At the DFT (r2SCAN) level, F-43m CdTe containing 4.5×10²⁰ cm⁻³ of Sb_Te defects (3.12% of Te sites) (periodic doping, neutral charge state, lattice vectors held at pristine r2SCAN+rVV10 values, SOC off) (remark: not checked against measurements) shows a Sb p level center in the VB relative to the VBM of -0.31 eV, a bottom of the Sb p level in the valence band (above the valence band edge) of -0.44 eV, an upper edge of the Sb p band in the valence band, relative to the VBM of -0.15 eV, an occupation of the Sb p-like state in the valence band of 98 % and a share on Sb of the Sb p level in the valence band of 28 %.